Compound; Symmetry; System; Theory; Remark; Total magnetization of the cell [μB]; Largest on-site spin moment [μB]
Cd₃ZnS₂Se₂; P1, #1; neutral zinc vacancy defect (Vac(Zn)), 32-atom simulation cell; PBE; doubtful: the moment doesn't fit the electron count, so bands are partly filled on this k-mesh; 0.808; 0.096